1. the reaction HCOOH* → HCOO* + H* on Ru(0001) precovered with 1.3 dmpd per nm², 1.59 nm² cell, dmpd: 2,4-dimethylpentadienyl: rev-vdW-DF2 O-H distance in the transition state (breaking bond) 1.34 Å, magnitude of the transition state's imaginary frequency (rigid slab) 1048 cm-1, net Bader charge on the adsorbate in the transition state -0.42 e, zero-point correction to the forward barrier -0.18 eV
2. surface reaction HCOOH(ads) → HCOO(ads) + H(ads) on Cp-covered Ir(111) (1.9 Cp nm⁻²), cell cross-section 1.61 nm^2: rev-vdW-DF2 (remark: the layer has a lower arrangement that the search missed) O-H distance in the transition state (breaking bond) 1.30 Å, magnitude of the transition state's imaginary frequency (rigid slab) 881 cm-1, net Bader charge on the adsorbate in the transition state -0.27 e, zero-point correction to the forward barrier -0.15 eV